{"formula": "Ir(CF3C(O)CC(CF3)O)(CO)2 adsorbed on Ir(100)", "xc": "rev-vdW-DF2", "longest intra-adsorbate C-F bond length [Å]": 1.35}